When the (100) surface of Ru2GaP [P21] (14.3 Å film) is calculated with LAK (remark: doubtful: it includes the strain energy of another functional's geometry), the surface energy γ is 1.81 J m-2.
We ran AM05 on a trigonal LaLi$_3$CSe(11-20) slab [P3m1, no. 156] (6.1 Å slab) (remark: doubtful: it includes the strain energy of another functional's geometry) and found that its surface energy γ is 0.84 J m-2.
We ran SevenNet-l3i5 (machine-learned potential) on a trigonal AlBN$_2$(11-20) slab [P3m1, no. 156] (5.7 Å slab) and found that its surface energy γ is 0.35 J m-2.
We ran MACE-MPA-0 (machine-learned potential) on a monoclinic ordered In$_{0.5}$Ga$_{0.5}$Se$_{0.5}$Te$_{0.5}$(100) slab [C2, no. 5] (4.2 Å slab) and found that its surface energy γ is 0.15 J m-2.
When a tetragonal ordered Ta$_{0.5}$Nb$_{0.5}$C(110) slab [P4/mmm, no. 123] (4.5 Å slab) is calculated with DFT (PBEsol), the surface energy γ is 1.94 J m-2.
When an orthorhombic KCNS(010) slab [Pbcm, no. 57] (13.1 Å slab) is calculated with r2SCAN meta-GGA, the surface energy γ is 0.21 J m-2.
When a (001)-oriented surface of karrooite (magnesium dititanate) (5.1 Å slab) is calculated with DFT (PBE), the surface energy γ is 1.12 J m-2.
We ran DFT (PBEsol) on an orthorhombic TaW(100) slab [Cmmm, no. 65] (12.8 Å slab) and found that its surface energy γ is 3.76 J m-2.
When an orthorhombic SnTiSe$_4$(110) slab [Imma, no. 74] (10.4 Å slab) is calculated with PET-OMAD-S (machine-learned potential), the surface energy γ is 0.30 J m-2.
We ran PET-OMat-S (machine-learned potential) on a monoclinic ordered Ta$_{0.5}$Nb$_{0.5}$P(010) slab [Cm, no. 8] (8.3 Å slab) and found that its surface energy γ is 2.64 J m-2.
We ran revTPSS on a rhombohedral SnPb$_4$S$_2$Se$_3$(11-20) slab [R-3m, no. 166] (6.5 Å slab) (remark: doubtful: it includes the strain energy of another functional's geometry) and found that its surface energy γ is 0.51 J m-2.
When a tetragonal Pb$_2$Pd(101) slab [I4/mcm, no. 140] (11.3 Å slab) is calculated with r2SCAN meta-GGA (remark: doubtful: it includes the strain energy of another functional's geometry), the surface energy γ is 0.55 J m-2.
When an orthorhombic NiCo$_2$Ti$_3$Si$_3$(110) slab [Amm2, no. 38] (7.0 Å slab) is calculated with PET-OMat-S (machine-learned potential), the surface energy γ is 2.44 J m-2.
We ran PET-OMat-S (machine-learned potential) on an orthorhombic VTiSi$_4$(010) slab [Amm2, no. 38] (5.2 Å slab) and found that its surface energy γ is 1.92 J m-2.
We ran MACE-MPA-0 (machine-learned potential) on a cubic SnFe$_3$(110) slab [Fm-3m, no. 225] (4.2 Å slab) and found that its surface energy γ is 1.24 J m-2.
When the (110) surface of Na2Te [Fm-3m] (10.4 Å film) is calculated with PET-OMat-S (machine-learned potential), the surface energy γ is 0.26 J m-2.